First-principles data

r2SCAN run on RbS₄Sc₂Tl in P6̄m2 finished: C33 = 106.0 GPa, C44 = 28.74 GPa, Poisson's ratio from the Hill-averaged bulk and shear moduli = 0.254, polycrystalline P-wave velocity = 4.662 km/s, vt (polycrystal) = 2.676 km/s, ΘD (elastic) = 307.7 K
r2SCAN run on InCuO in P21/m, at 1.5 GPa finished: average DOS within approximately ±0.4 eV of the Fermi level = 0.134 states/eV per atom
rev-vdW-DF2 run on Cl₆Li₂Te in P3̄1m, uniaxial strain ε = +3% along [11̄00] finished: strain energy = 2.308 meV/atom, uniaxial stress (tension positive) = 1.025 GPa
r2SCAN+D3(BJ) run on 2H-niobium diselenide finished: Poisson's ratio from the Hill-averaged bulk and shear moduli = 0.287
r2SCANh run on ordered LiCNSe₀.₅S₀.₅ in P1, ordered P1 structure with 56% unlike-atom pairs finished: theoretical band gap Eg = 5.3 eV
PBEsol run on Ag₃CuS₂ in I4₁/a, (001) plane strained biaxially by +1.6%, remaining dimensions unchanged (remark: doubtful) finished: harmonic average of the effective mass of holes over crystal directions = 0.600 m_0
PBEsol run on Zr3Ta4C7 in R3m, -3% biaxial strain in the (0001) plane finished: average DOS within approximately ±0.4 eV of the Fermi level = 0.266 states/eV per atom, strain energy = 41.32 meV/atom, mean biaxial stress (tension positive) = -19.64 GPa
r2SCAN+D3(BJ) run on Ca₂Ge₃InIr₄ in P4̄m2, uniaxial strain ε = -1.2% along [001] finished: theoretical band gap Eg = 0.0 eV
PBEsol run on Ir₃Ti₅ in Im3̄m (remark: without LO-TO splitting) finished: ω_max(Γ) = 305 1/cm
r2SCAN run on Pt4NiCuGa2 in P4/mmm finished: D_calc = 15.63 g cm⁻³, average nearest-neighbour interatomic distance = 2.621 Å, lattice constant a = 4.417 Å, lattice parameter c = 5.674 Å, average distance from the Pt site to its 14 nearest neighbors = 2.798 Å
HSE06 run on Ge2SeTe in P4/mmm (remark: doubtful: the k-points may have missed a band edge, or a crossing of bands) finished: theoretical band gap Eg = 0.2 eV
HSE06 run on HfCoNiSi3 in R3m, +1% biaxial strain in the (0001) plane finished: average DOS within approximately ±0.2 eV of the Fermi level = 0.240 states/eV per atom